| formula | system | theory | remark | Zr 3d5/2 core-level shift with respect to the substrate line [eV] |
|---|---|---|---|---|
| pristine (-111) facet of m-ZrO2 | surface Zr atom (bonded to 6 O, and to N of the adsorbate; 0.8 Å below the adsorbate-free surface's top heavy atom; one of 2 alike) beside intact adsorbed Ta(NMe2)5, θ = 0.75 nm⁻² | HSE06 ΔSCF on r2SCAN+rVV10 geometries | its lab check passed, but had no case like this; partly dissociated, with a bond stretched by over 18%; less sure for a transition metal in a compound | -0.16 |